DFT results

| compound | space group | case | functional | remark | valence band maximum below the vacuum level [eV] | experimental value |
|---|---|---|---|---|---|---|
| Sb2STe2 | R3m | sheet, 1 layer | LDA | doubtful | 5.98 | - |
| MgZnO2 | Pmc21 | (010) surface, 22.4 Å film | r2SCAN+rVV10 | - | 5.17 | - |
| Na2CdSnSe4 | #12 | (010) surface, 4.0 Å thin film | PBE0@PBE | - | 6.59 | - |
| hafnium carbide | #194 | (0001) surface, 11.6 Å thin film | r²SCAN | - | 4.04 | - |
| thallium(I) oxide | - | 2D form | r²SCAN | - | 5.01 | - |
| reidite-type hafnium silicate | - | (001) surface, 5.3 Å thin film | RPBE | - | 7.14 | - |
| NiZnAs2Te2 | #31 | (100) surface, 4.3 Å thin film | PBE | - | 4.94 | - |
| cubic indium phosphide | #216 | (110) surface, 16.6 Å thin film | LDA | - | 5.33 | ionisation energy = 5.77 eV (single crystal, (110) face, 1x1 surface) |